{"compound": "intermetallic Sr2Pd2Zn3", "space_group": "C2/m, #12", "system": "(110) surface, 11.4-Å-thick slab", "method": "DFT (r2SCAN)", "surface energy [J/m2]": 1.01}
{"compound": "Sn3Ge9Si2", "space_group": "P1, #1", "method": "hybrid DFT (HSE06)", "calculated widest gap near the Fermi level [eV]": 0.521, "calculated gap between filled and empty levels [eV]": 0.521}